Simulation summary

Within r2SCAN+rVV10, monoclinic ordered Sr0.5Ca0.5SnBr4 (space group P2/m, monoclinic) is found to have a first-neighbor distance r(Ca–Br) of 2.88 Å, a first-neighbor distance r(Sn–Br) of 2.97 Å and a first-neighbor distance r(Sr–Br) of 3.03 Å.

Within r2SCAN, orthorhombic Mg3CrH7 (space group Cmcm, orthorhombic) is found to have a first-neighbor distance r(Cr–H) of 1.68 Å and a first-neighbor distance r(Mg–H) of 1.92 Å.

Within r2SCAN, triclinic K4MgW3O12 (space group P-1, triclinic) is found to have a first-neighbor distance r(W–O) of 1.76 Å, a first-neighbor distance r(Mg–O) of 1.99 Å and a first-neighbor distance r(K–O) of 2.61 Å.

Within r2SCAN+U, orthorhombic Na2SrWF8 (space group Pmmm, orthorhombic) is found to have a first-neighbor distance r(W–F) of 2.04 Å, a first-neighbor distance r(Na–F) of 2.28 Å and a first-neighbor distance r(Sr–F) of 2.36 Å.